Ti$_{2}$ZrN$_{4}$ [Cmcm], tantalum incorporated on the titanium sublattice, substituted fraction x = 1/12 | r2SCAN+rVV10 | substitutional energy -0.05 eV
MAX-phase GaTi$_{2}$C, iridium incorporated on the gallium sublattice, substituted fraction x = 1/8 | DFT-HSE06 (remark: doubtful: it includes the strain energy of another functional's geometry) | substitutional energy 1.07 eV
permingeatite (Cu$_{3}$SbSe$_{4}$), silicon incorporated on the copper sublattice (site 2 of 2), substituted fraction x = 1/24 | DFT-PBEsol | substitutional energy 0.34 eV
double perovskite La$_{2}$MgGeO$_{6}$, carbon incorporated on the germanium sublattice, substituted fraction x = 1/4 | MACE-MPA-0 (machine-learned potential) | substitutional energy 3.81 eV
Cu$_{2}$Ca$_{3}$ [P4/mbm], platinum incorporated on the copper sublattice, substituted fraction x = 1/12 | DFT-HSE06 | substitutional energy -2.15 eV
ThOPo [P4/nmm], bismuth incorporated on the polonium sublattice, substituted fraction x = 1/8 | DFT-HSE06 (remark: doubtful: it includes the strain energy of another functional's geometry) | substitutional energy 2.40 eV
MoCa$_{3}$O$_{6}$ [R-3], tantalum incorporated on the molybdenum sublattice (site 2 of 2), substituted fraction x = 1/4 | DFT-PBEsol | substitutional energy -1.04 eV
Zn$_{4}$RuHf$_{5}$ [P4/mmm], zirconium incorporated on the hafnium sublattice (site 1 of 3), substituted fraction x = 1/20 | DFT-PBEsol | substitutional energy -0.17 eV
Al$_{6}$CuAg [Fm-3m], cobalt incorporated on the copper sublattice, substituted fraction x = 1/4 | WC (remark: doubtful: it includes the strain energy of another functional's geometry) | substitutional energy -0.39 eV
Al$_{3}$Cu$_{2}$Y [P6/mmm], hafnium incorporated on the yttrium sublattice, substituted fraction x = 1/6 | DFT-PBEsol | substitutional energy 1.39 eV
Re2SSe3 [P-1], Sb substituting for Se (site 2 of 3), 1 in 18 | rev-vdW-DF2 (remark: doubtful: it includes the strain energy of another functional's geometry) | substitutional energy 1.68 eV
L12 Cu$_{3}$Au, silicon incorporated on the copper sublattice, substituted fraction x = 1/24 | PET-OMAD-S (machine-learned potential) | substitutional energy -0.02 eV
wurtzite-stannite Cu2ZnGeS4 [Pmn21], Ag substituting for Cu, 1 in 8 | SOGGA | substitutional energy 0.54 eV
Ta$_{2}$S$_{3}$ [P6$_{3}$22], antimony incorporated on the tantalum sublattice (site 1 of 3), substituted fraction x = 1/24 | DFT-PBEsol | substitutional energy 4.14 eV
ilmenite TiNiO$_{3}$ [R-3], rhodium incorporated on the titanium sublattice, substituted fraction x = 1/8 | DFT-HSE06 (remark: not the ground state; doubtful: it includes the strain energy of another functional's geometry) | substitutional energy 7.99 eV
ZnCdMg$_{2}$Te$_{4}$ [Amm2], aluminum incorporated on the cadmium sublattice, substituted fraction x = 1/4 | DFT-HSE06 (remark: doubtful) | substitutional energy 1.36 eV
Sc9In3N2 [P-3m1], Zn substituting for In (site 2 of 2), 1 in 6 | DFT-PBEsol | substitutional energy 0.76 eV
Sn$_{5}$Pd [Fmmm], bismuth incorporated on the tin sublattice (site 1 of 3), substituted fraction x = 1/20 | mBEEF (remark: doubtful: it includes the strain energy of another functional's geometry) | substitutional energy -0.02 eV
AlB2-type TaB$_{2}$, hafnium incorporated on the tantalum sublattice, substituted fraction x = 1/8 | LAK (remark: doubtful: it includes the strain energy of another functional's geometry) | substitutional energy -1.24 eV
V$_{2}$Mg$_{3}$O$_{8}$ [Cmce], germanium incorporated on the magnesium sublattice (site 1 of 2), substituted fraction x = 1/6 | DFT-HSE06 (remark: doubtful: it includes the strain energy of another functional's geometry) | substitutional energy 4.95 eV
Zr$_{3}$Te$_{2}$ [I4/mmm], bromine incorporated on the tellurium sublattice, substituted fraction x = 1/10 | HSE06+D3(BJ) | substitutional energy 0.13 eV
Al$_{12}$W [Im-3], rhodium incorporated on the tungsten sublattice, substituted fraction x = 1/4 | r2SCAN+SOC (remark: doubtful) | substitutional energy -1.88 eV
BaTeS$_{3}$ [Pnma], lead incorporated on the barium sublattice, substituted fraction x = 1/8 | DFT-r2SCAN | substitutional energy 4.35 eV
InCdAgSe$_{3}$ [Cm], aluminum incorporated on the cadmium sublattice, substituted fraction x = 1/6 | DFT-r2SCAN (remark: doubtful) | substitutional energy 0.03 eV
In$_{3}$ZnAsTe$_{4}$ [P1], gallium incorporated on the zinc sublattice, substituted fraction x = 1/4 | DFT-PBEsol (remark: doubtful) | substitutional energy 0.69 eV
Nb$_{5}$TaC$_{3}$ [R3], molybdenum incorporated on the tantalum sublattice, substituted fraction x = 1/4 | PET-OMat-S (machine-learned potential) | substitutional energy 0.69 eV
Ba$_{2}$SiSe$_{4}$ [P2$_{1}$/m], germanium incorporated on the silicon sublattice, substituted fraction x = 1/4 | DFT-HSE06 | substitutional energy 0.78 eV
K2BaThS4 [P2/m], Br substituting for S (next to 2 Ba, 3 K and 1 Th), 1 in 16 | PET-OMat-S (machine-learned potential) | substitutional energy 0.02 eV
Hf$_{2}$Ge [P-62m], zirconium incorporated on the hafnium sublattice (11-fold site), substituted fraction x = 1/18 | PET-MAD-S 1.6 (machine-learned potential) | substitutional energy -0.32 eV
Sn$_{5}$Ge$_{5}$Si$_{2}$ [P3m1], aluminum incorporated on the germanium sublattice (site 1 of 5), substituted fraction x = 1/15 | MACE-MPA-0 (machine-learned potential) | substitutional energy 0.34 eV
Ir$_{3}$Cr [Pm-3m], ruthenium incorporated on the iridium sublattice, substituted fraction x = 1/24 | DFT-r2SCAN (remark: doubtful: it includes the strain energy of another functional's geometry) | substitutional energy 0.40 eV
Sr6TaO8 [Fm-3m], Na substituting for Sr, 1 in 12 | PET-OMat-S (machine-learned potential) | substitutional energy -0.68 eV